{"compound": "Zn5O4F2", "space_group": "Pmn2_1", "method": "r2SCAN meta-GGA", "formation energy per atom [eV per atom]": -1.9}
{"compound": "ordered Na0.5Li0.5BiSe2", "space_group": "P2/m", "method": "r²SCAN+rVV10", "formation energy per atom [eV per atom]": -0.8}
{"compound": "Sn2Se3 (tin sesquiselenide)", "space_group": "P2_1/m", "method": "r²SCAN+rVV10", "formation energy per atom [eV per atom]": -0.4}
{"compound": "KZnRhSe3", "space_group": "R3m", "method": "HSE06 hybrid DFT", "formation energy per atom [eV per atom]": -0.9}